First-principles data

amorphous Ta4N with one added B atom, atom relaxed after insertion at the largest voids, unweighted mean over sites by r2SCAN (remark: a learned potential made the glass) => Bader partial charge of boron at rest, not at the saddle point -1.32 e, Bader volume of B at its equilibrium site 12.1 Å^3, magnetic moment of B at rest 0 μ_B, separation of the boron atom from its closest neighbor in the relaxed state 2.17 Å
TaSi2 (tantalum silicide) (P6_222), one B atom captured by the Si monovacancy, B with 7 Si and 5 Ta neighbors by r2SCAN => B Bader charge -0.77 e, volume of the B atom's Bader basin 11.7 Å^3
Co (P6_3/mmc), cleavage fracture along a (0001) sheet of B_i defects, B coverage 4.78 atoms nm⁻² or 1 per 4 primitive 1×1 cells, no net cell charge, cleavage through a 1.98 Å interlayer gap, B on the relaxed free surface after separation by PBEsol => B Bader charge -0.11 e, minimum B-Co distance 1.832 Å, height of boron relative to the outermost substrate atom -1.53 Å, atomic magnetic moment of boron 0.11 μ_B
amorphous Ni50Zr50 with one added B atom, atom relaxed after insertion at the largest voids, unweighted mean over sites by r2SCAN (remark: a learned potential made the glass) => Bader effective charge of B at the easiest hop's saddle, positive for electron loss -0.96 e, B Bader volume in the transition state for the lowest-barrier migration hop 12.2 Å^3, magnetic moment of B at the saddle point of the jump with the lowest migration barrier 0 μ_B, nearest-neighbor distance of B at the saddle point of the lowest-barrier hop 1.92 Å